Computed values

optB88-vdW//r²SCAN+rVV10 run on Co(0001) (clean surface), reaction CoCp2 → Co(C5H5)* + C5H5* (CoCp2 = bis(cyclopentadienyl)cobalt) at a full inhibitor layer of aniline (bound by aniline → C6H6N* + ½ H2; 2.0 per nm²), supercell area of 1.47 nm² (remark: not checked against measurements; a surface atom is drawn up, over an unknown barrier; from a constrained structure, not a true saddle; its electronic state is in doubt; the true top may be higher) finished: activation barrier (from the adsorbed state) = 2.87 eV
ωB97M-V/SMD//B3LYP-D4 run on the aqueous cleavage of the Si-Si bond of Si(SiH3)2(OH)-SiH3 (a cluster model of silicon) by HF with HCl, 3 further explicit waters, etchant at 1 mol/L, its parts already together, associative path (remark: this method missed its lab check) finished: gas-phase electronic part of the Gibbs energy barrier at 25 °C = 61.0 kJ/mol, continuum solvation part of the Gibbs energy barrier at 25 °C = -6.9 kJ/mol, zero-point part of the Gibbs energy barrier at 25 °C = 9.4 kJ/mol, thermal enthalpy part of the Gibbs energy barrier at 25 °C = 0.4 kJ/mol, entropic (-TΔS) part of the Gibbs energy barrier at 25 °C = 53.2 kJ/mol
r²SCAN + Boltzmann transport with electron-phonon scattering run on SrCu2Ga [R-3m] (remark: this method missed its lab check) finished: phonon-limited resistivity at 295 K (along a) = 9.91 μΩ cm, phonon-limited resistivity at 295 K (along c) = 96.7 μΩ cm, phonon-limited resistivity at 295 K (from the conductivity's mean over directions) = 14.1 μΩ cm, electron mean free path at 295 K, as ρλ over the phonon-limited resistivity = 7.68 nm
rev-vdW-DF2 run on NH₂* → NH* + H* on the Mo/N-terminated β-Mo₂N(001) surface (remark: this method missed its lab check) finished: activation barrier from the adsorbed reactant = 1.10 eV